Calculated properties

crystal  symmetry  system  method  calculated energy separation between the highest filled and lowest empty states [eV]
AlGa$_2$In$_3$N$_6$  R3, no. 146  cadmium dopant on a gallium site (site 1 of 2), 1-in-4 replacement  DD-r2SCANH  0.000